First-principles data

- Si(100)-(2×1), with one H on each dimer atom, then modified (added HCl: 5.1 per nm²), recoil ejection of H from the surface, kick along the outward normal to the H atom, which has 1 H-Si bond to the surface and lies 1.55 Å below the highest atom, 1.18 nm² cell at 0 K, one trajectory after a recoil of 4.123 eV: r²SCAN molecular dynamics sphere-integrated magnetic moment on the H after 1.98 fs 0.00 μ_B, sphere-integrated magnetic moment on the H after 4.31 fs 0.00 μ_B, sphere-integrated magnetic moment on the H after 7.44 fs 0.25 μ_B, sphere-integrated magnetic moment on the H after 12.57 fs 0.33 μ_B, sphere-integrated magnetic moment on the H after 25.32 fs 0.37 μ_B, sphere-integrated magnetic moment on the H after 62.42 fs 0.38 μ_B